Simulation summary

At the DFT (PBEsol) level, TiS (P-6m2) shows an elastic Debye temperature θ_D of 666.8 K.
At the PET-OMAD-S (machine-learned potential) level, BGaP₂ (P4̄m2, no. 115) shows a modulus of rigidity (Hill average) of 70.41 GPa, a VRH Young's modulus of 175.3 GPa, an elastic constant C11 of 216.3 GPa, an elastic constant C12 of 47.15 GPa, an elastic constant C13 of 74.98 GPa and an elastic constant C33 of 205.8 GPa.
According to revPBE, Sc₂AlN₃ (I4/mmm, no. 139) has a mean atomic volume of 10.8 A^3/atom.
At the DFT (PBE) level, zinc silicon nitride (R3m, no. 160) (+4.5% biaxial strain parallel to (112̄0), zero out-of-plane strain) shows a ΔE vs. the undeformed cell of 47.16 meV atom⁻¹ and a mean in-plane stress σ_∥ (positive = tensile) of 13.18 GPa.
According to hybrid DFT (HSE06), ordered Zn₀.₅Hg₀.₅Se (P4̄m2, no. 115) (remark: doubtful: it includes the strain energy of another functional's geometry) has a mixing energy relative to ZnSe and HgSe in the F4̄3m structure of 17.55 meV atom⁻¹.
At the DFT (PBEsol) level, magnesium monoxide (Fm3̄m, no. 225) (under 3 GPa) shows a computed lowest direct bandgap of 4.812 eV. Experimentally, MgO (NaCl type, Fm-3m) at ambient pressure has a band gap of 8.0 eV.
At the DFT (PBEsol) level, ordered In₀.₅Ga₀.₅P (P3m1, no. 156) (at the lattice parameters of InAlP₂) shows a ⟨d_NN⟩ of 2.409 Å and an avg. NN distance at the Ga site (4 neighbors) of 2.406 Å.
At the DFT (PBE) level, rock-salt tin monoarsenide (remark: without LO-TO splitting) shows a highest optical phonon frequency at Γ of 82 cm-1.